Calculated properties

| Compound | Space group | System | Functional | Remark | Result |
|---|---|---|---|---|---|
| AlMe2Cl adsorbed on a free monolayer of MoS2, with one top S in 16 missing | - | associative (non-dissociative) adsorption at 0.72 nm⁻² | rev-vdW-DF2//r2SCAN+rVV10 | not checked against measurements; counts from the monomer, though the vapour can be largely dimers | adsorption energy (negative if bound) -0.65 eV |
| monoclinic ordered Hf₀.₅Zr₀.₅O₂ | Pc | Al substituting for Hf, polar orthorhombic phase, Hf and Zr in alternate (001) planes, charge +1, spin 1, about C1 symmetry, nucleus: O with 1 Hf at 2.02 Å, 1 Zr at 2.12 Å and 1 O at 2.26 Å, 2.78 Å from the atom with the most spin | hybrid DFT (HSE06) | a lower, rearranged state exists | principal ¹⁷O hyperfine value (smallest in size) 26.3 MHz; principal ¹⁷O hyperfine value (middle in size) 27.0 MHz; principal ¹⁷O hyperfine value (largest in size) -119 MHz; core-polarization part of the isotropic ¹⁷O hyperfine coupling 41.5 MHz |
| SiHF3 adsorbed on Si-terminated C54-TiSi2(111) | - | - | r2SCAN+rVV10//rev-vdW-DF2 | the same calculation in rev-vdW-DF2 missed its lab check on binding energies; a pose with a barely broken bond is lower; some starts fell apart, so it may be short-lived | harmonic free energy of adsorption at 10 Pa (200 °C) 0.89 eV; harmonic free energy of adsorption at 10 Pa (300 °C) 1.10 eV; harmonic free energy of adsorption at 10 Pa (400 °C) 1.31 eV |
| the reaction Ta(N(CH3)2)(NH3)* → Ta(HN(CH3)2)(NH2)* on N-terminated ε-TaN(10-11) | - | - | optB88-vdW//rev-vdW-DF2 | the same calculation in rev-vdW-DF2 missed its lab check | activation barrier from the adsorbed reactant 0.94 eV |
| polar orthorhombic HfO₂ with Si substituting for 6.25% of the cations | - | ε_biax = 0%, (111) film, one Hf₃₀Si₂O₆₄ SQS, monodomain, axes: 1 long, 3 along P (P = 0 in fluorite) | DFT (LDA) | not checked against measurements | piezoelectric constant e33 -1.89 C/m²; piezoelectric constant e31 -2.05 C/m²; piezoelectric constant e32 -1.61 C/m²; piezoelectric constant e15 -0.46 C/m²; piezoelectric constant e24 0.95 C/m² |
| a-In-Zn-O (cation ratio In:Zn = 1:1) | - | O atom (of a hydroxyl; neighbours Zn at 1.97 Å (which has 4 O), Zn at 2.06 Å (4 O), Zn at 2.46 Å (5 O); H at 1.024 Å; 1.02 Å from the defect) at interstitial H (charge +1; as a hydroxyl; nearest metals Zn at 2.2 Å, Zn at 2.3 Å, In at 2.4 Å, Zn at 2.8 Å and In at 2.9 Å), 1 eV smearing, energy calibration from the experimental ZnO peak position | r2SCAN with half a core hole | such values missed their lab check; a learned potential made the glass | onset of the O K-edge absorption (where the cross-section reaches 0.25 Mb) 533.01 eV; centroid of the O K-edge absorption (over 528 to 548 eV) 539.99 eV; peak energy of the O K-edge absorption (1st of 2 peaks) 536.5 eV; peak energy of the O K-edge absorption (2nd of 2 peaks) 541.3 eV |
| free pair of neutral zinc and krypton atoms | - | lowest-energy state found, ratio of the interatomic potential to the unscreened nuclear repulsion | scalar-relativistic r2SCAN | not checked against measurements | screening function (2 Å apart) 0.000397; screening function (2.2 Å apart) 0.000245; screening function (2.4 Å apart) 0.000153; screening function (2.6 Å apart) 9.5e-05; screening function (2.8 Å apart) 5.8e-05; screening function (3 Å apart) 3.43e-05 |
| elementary step SiH₂Cl₂* + * → SiH₂Cl* + Cl* on CoSi₂(111) with Si termination | - | - | rev-vdW-DF2 | not checked against measurements | reaction energy (each species adsorbed separately) -0.74 eV |
| solid Pd(C8H8NO)2 (C8H8NO has SMILES CC([O-])=Cc1ccccn1) | - | molecular crystal, space group P21/c, 2 formula units per primitive cell | rev-vdW-DF2 | - | density 1.820 g/cm³; lattice constant along the unique axis 5.846 Å; lowest optical phonon wavenumber at Γ 31 cm-1 |
| single Pt atom on free-standing monolayer 1H-MoS₂ with a single Mo vacancy | - | at its adsorption site | r2SCAN+rVV10 | - | Bader charge of Pt 0.19 e; Hirshfeld moment of Pt 0.00 μB; net spin moment 0 μB; shortest Pt-S distance 2.27 Å |
| Si₂N₂O glass | - | one Ar atom, deepest energy well in a single cell, centered 2.53 Å from the closest atom of the undisturbed matrix, with a closest contact of 2.70 Å between Ar and O | rev-vdW-DF2 on r2SCAN+rVV10 geometries | not checked against measurements; a learned potential made the glass | solution energy (from the free gas, negative if bound) 0.61 eV |
| an O vacancy in amorphous In-Ga-Zn oxide (In:Ga:Zn = 1:3:2) | - | 168-atom sample no. 8 | DD-PBE0 | a learned potential made the glass; not checked against measurements | transition level below conduction band (+2/0, between each charge's most stable site) 0.39 eV |
| monoclinic YAl₃N₄ | Cm | W substituting for Y, ordered phase of the alloy | DFT (r2SCAN) | - | Bader charge of the W atom (defect charge +3) 2.47 e; Bader charge of the W atom (defect charge +2) 2.18 e; Bader charge of the W atom (defect charge +1) 1.85 e; Bader charge of the W atom (defect charge 0) 1.49 e |
| tin substituting for selenium in a free-standing black-phosphorus-like puckered SnSe monolayer | - | - | hybrid DFT (HSE06) | such values missed their lab check | transition level above valence band (0/-1) 1.01 eV; transition level below conduction band (0/-1) 0.59 eV; transition level relative to the vacuum level (0/-1) -3.77 eV; transition level above valence band (-1/-2) 1.31 eV; transition level below conduction band (-1/-2) 0.29 eV; transition level relative to the vacuum level (-1/-2) -3.46 eV |
| the gas-phase reaction SiMe(OMe)3 → SiMe(OMe)2 + OMe | - | - | r2SCAN-D4//PBE0-D3(BJ) | not checked against measurements | bond dissociation enthalpy at 298 K 475.1 kJ/mol |
| B20 PtAl | P2₁3 | - | RPBE | not checked against measurements | squared Drude plasma energy 8.45 eV² |